Calculated properties

formula; space group; system; measured; method; remark; result
NiZnAl₄; #141; -; -; r2SCAN; -; phonon-limited resistivity at 300 K along the most conductive direction (r2SCAN, with any spin-orbit correction) 5.94 micro-ohm cm
Fe₂Co₃Si; #164; -; -; r2SCAN; -; "shear modulus G 122 GPa; elastic modulus 307 GPa"
D019 Zr₃Al; -; -; Zr3Al (Pm-3m): density = 5.971 g/cm³ (X-ray density); r2SCAN; -; "density 5.92 g/cm^3; E_hull (compound itself excluded from the hull) 9 meV atom⁻¹; E_coh 5.47 eV atom⁻¹; DOS(EF) 0.60 per eV per atom"
Mg3NiSi3; C2/m; -; -; r2SCAN; -; "shear modulus G 39 GPa; elastic modulus 101 GPa"
Ag₂HgGeSe₂S₂; #5; -; -; HSE06; -; "calculated minimum direct band gap 1.22 eV; calculated band gap including spin-orbit coupling 1.16 eV"
YTaGe; #129; -; -; r²SCAN+rVV10; -; ΔEf -0.71 eV atom⁻¹
Ba₂S₃; #15; -; Ba2S3 (I41md): density = 4.13 g/cm³ (single crystal, X-ray density, X-ray diffraction); r2SCAN; -; "density 4.06 g/cm^3; E_hull (compound itself excluded from the hull) 75 meV atom⁻¹; E_coh 4.49 eV atom⁻¹"
MgVO₃; #63; start: r²SCAN; -; spin-polarised G₀W₀@r²SCAN; -; energy separation from the CBM up to the lowest empty d state in one-shot GW on r2SCAN 0.00 eV
KBa₁₂Ag₅; #71; -; -; r2SCAN; the magnetic order is undecided; magnetic moment per atom 0.07 μ_B/atom
LuBiTe3; R3m; -; -; r²SCAN's bands fitted to HSE06's (with spin-orbit coupling); -; E_CBM − E_VBM of the bands used (HSE06+SOC) 0.10 eV
MnCoAs; Pnma; (101) surface; -; r2SCAN; -; specific surface energy 1.29 J/m2
HfZn (111); #221; -; -; r²SCAN+rVV10; -; E_vac − EF 4.09 eV
AgCuZnSiTe₄; #82; temperature: 600, bands: hse06, carriers: holes, doping: 19; -; strained cells' levels (r²SCAN, without spin-orbit coupling); -; hole deformation potential 2.4 eV
Ba₅Ga₆O₁₄; #36; -; -; r²SCAN+rVV10; -; cell volume per atom 16.0 Å³ per atom
HfZrSb; #129; -; -; r2SCAN; -; "density 9.76 g/cm^3; E_hull (compound itself excluded from the hull) 78 meV atom⁻¹; E_coh 5.44 eV atom⁻¹; DOS(EF) 0.53 per eV per atom"
Ti₄ON₃; #221; -; -; isotropic Eliashberg theory in r²SCAN; -; Tc from the isotropic Eliashberg equations using r2SCAN with any SOC correction applied 22.6 K
YSc₂N₃; #164; -; -; G₀W₀@r²SCAN (with r²SCAN's spin-orbit coupling added); -; "minimum vertical band gap from one-shot GW with spin-orbit coupling 1.86 eV; calculated difference between the direct and fundamental band gaps (G0W0+SOC) 0.81 eV"
V₂Mn₃Al (112̄0); #164; -; -; r2SCAN; -; specific surface energy 2.08 J/m2
Li₂CeP₂; #164; -; -; r²SCAN+rVV10; -; magnetic moment per atom 0.00 μ_B/atom
LaMoO4; C2/c; -; -; HSE06; without scattering by spins; "κL along a at 300 K (HSE06, BTE) 2.29 W/mK; lattice thermal conductivity κb at 300 K from HSE06 BTE calculations 1.96 W/mK; HSE06 κph(300 K) along the crystallographic c axis from the Peierls–Boltzmann equation 2.58 W/mK; isotopically pure mean κL at 300 K (HSE06, BTE) 2.30 W/mK; κL along the highest-κL direction (BTE, HSE06, 300 K) 2.65 W/mK"
IrSb₂; #14; -; -; r2SCAN; -; "κL along a at 300 K (BTE, r2SCAN) 17.77 W/mK; phonon thermal conductivity along b at 300 K from r²SCAN Boltzmann transport calculations 19.44 W/mK; c-axis κ_lat at 300 K from first-principles Boltzmann transport (r²SCAN) 19.47 W/mK; phonon MFP at 50% of cumulative κL at 300 K from the Boltzmann transport equation with r2SCAN 96.3 nm; isotopically pure average lattice thermal conductivity at 300 K (r2SCAN, BTE) 18.52 W/mK; four-phonon contribution to the total scattering rate of heat-carrying phonons at 300 K (BTE, r2SCAN) 3.6 %"
Ag₂HgSnTe₄; #121; temperature: 300, mass of: Hg, mass: 112.4; -; Boltzmann equation in r²SCAN+rVV10, with Hg's mass set to 112.4; without scattering by electrons; "average lattice thermal conductivity at 300 K (BTE, r2SCAN) with the atomic mass of one element changed 0.75 W/mK; r2SCAN Boltzmann-transport lattice thermal conductivity κl along the best-conducting direction at 300 K after mass substitution on one element 0.77 W/mK; r2SCAN BTE phonon thermal conductivity κph in the direction of poorest heat conduction at 300 K, with one element assigned a different mass 0.73 W/mK; ratio of κph along the most conductive direction to that along the least conductive at 300 K with one element assigned a different mass (Boltzmann transport, r²SCAN meta-GGA) 1.04; isotopically pure average lattice thermal conductivity at 300 K (r2SCAN, BTE, one element's mass changed) 0.76 W/mK; lattice thermal conductivity along the a axis at 300 K from the Boltzmann transport equation in r2SCAN with the atomic mass of one element changed 0.77 W/mK"
Zn₂V₄O₉; #2; -; -; r²SCAN+U; -; "shear modulus G 80 GPa; elastic modulus 213 GPa"
TlSbF₆ (123̄2); #166; -; -; r²SCAN+rVV10; perhaps lowered by a distortion; specific surface energy 0.21 J/m2